{"compound": "TiNbCAs", "space_group": "P-3m1", "system": "(11-20) surface, 8.1 Å film", "method": "DFT-r2SCAN", "mean distance to the nearest neighbour [Å]": 2.226, "distance between the film's outermost nuclei [Å]": 7.309, "shortest distance between two atoms [Å]": 2.047}
{"compound": "NaP (sodium monophosphide)", "system": "(001)-oriented film, ~10 Å thick, outermost Na replaced by Cs", "method": "DFT-PBEsol", "mean distance to the nearest neighbour [Å]": 2.607, "height between the outermost atoms [Å]": 10.62, "distance from a replaced site to the nearest atom of the rest of the film [Å]": 3.271}
{"compound": "beryllium mercury zinc telluride BeHgZnTe3", "space_group": "Imm2", "system": "(010)-oriented surface, 4.3 Å slab", "method": "DFT-HSE06", "mean distance to the nearest neighbour [Å]": 2.503, "distance between the film's outermost nuclei [Å]": 3.668, "shortest distance between two atoms [Å]": 2.342}
{"compound": "Ca2PF", "space_group": "Pmmn", "system": "(010) surface, 8.5 Å film", "method": "DFT-r2SCAN", "mean distance to the nearest neighbour [Å]": 2.532, "distance between the film's outermost nuclei [Å]": 6.530, "shortest distance between two atoms [Å]": 2.244}
{"compound": "copper hafnium phosphide Cu2HfP2", "space_group": "P-3m1", "system": "(11-20)-oriented surface, 9.4 Å slab", "method": "DFT-r2SCAN", "mean distance to the nearest neighbour [Å]": 2.347, "distance between the film's outermost nuclei [Å]": 7.863, "shortest distance between two atoms [Å]": 2.250}
{"compound": "Au-Cu compound Au5Cu", "system": "(010)-oriented film, ~8 Å thick ({11-20} of the parent hexagonal lattice), outermost Au replaced by Ag", "method": "DFT-PBEsol", "mean distance to the nearest neighbour [Å]": 2.656, "height between the outermost atoms [Å]": 7.222, "distance from a replaced site to the nearest atom of the rest of the film [Å]": 2.659}
{"compound": "Ba-Mg-Sn compound Ba2MgSn6", "space_group": "P-3m1", "system": "(10-10)-oriented surface, 6.0 Å slab", "method": "DFT-r2SCAN", "mean distance to the nearest neighbour [Å]": 3.074, "distance between the film's outermost nuclei [Å]": 4.498, "shortest distance between two atoms [Å]": 2.900}
{"compound": "hafnium tantalum silicide HfTa4Si3", "space_group": "I4/mcm", "system": "(100)-oriented surface, 10.0 Å slab", "method": "DFT-r2SCAN", "mean distance to the nearest neighbour [Å]": 2.575, "distance between the film's outermost nuclei [Å]": 9.057, "shortest distance between two atoms [Å]": 2.529}
{"compound": "Zr-Pd compound Zr3Pd5", "space_group": "P4/mmm", "system": "(110)-oriented surface, 4.9 Å slab", "method": "DFT-r2SCAN", "mean distance to the nearest neighbour [Å]": 2.652, "distance between the film's outermost nuclei [Å]": 2.388, "shortest distance between two atoms [Å]": 2.622}
{"compound": "aluminum tin oxide AlSnO3", "space_group": "P-31m", "system": "(10-10)-oriented surface, 8.6 Å slab", "method": "DFT-HSE06", "mean distance to the nearest neighbour [Å]": 1.837, "distance between the film's outermost nuclei [Å]": 7.596, "shortest distance between two atoms [Å]": 1.757}
{"compound": "(101)-oriented La2SbO2 surface", "space_group": "I4/mmm", "system": "11.5 Å slab", "method": "DFT-r2SCAN", "mean distance to the nearest neighbour [Å]": 2.484, "distance between the film's outermost nuclei [Å]": 10.26, "shortest distance between two atoms [Å]": 2.221}
{"compound": "Mo-Ir-Al compound MoIr3Al2", "space_group": "P4/mmm", "system": "(101)-oriented surface, 13.8 Å slab", "method": "DFT-r2SCAN", "mean distance to the nearest neighbour [Å]": 2.548, "distance between the film's outermost nuclei [Å]": 12.90, "shortest distance between two atoms [Å]": 2.468}